Q: What does r2SCAN+rVV10 give for P4/mmm TiAl(110) on Fm-3m Co2FeGa(100)?
A: The separation work is 5.85 J m⁻², the minimum distance across the interface d_min is 2.45 Å and the contact potential V_c is -0.07 eV.

Q: What does r2SCAN+rVV10 give for rhombohedral CrGeTe3(0001) on top of rhombohedral KDyS2(0001)?
A: The separation work is 0.29 J m⁻², the minimum distance across the interface d_min is 3.64 Å and the interface dipole is 2.62 eV.